First-principles data

Compound	Symmetry	Functional	Long-wavelength transverse optical (TO) phonon frequency [1/cm]	measured
gamma-CuI	F-43m	PBE+D3	143	zone-centre TO phonon = 124 cm⁻¹ (zincblende)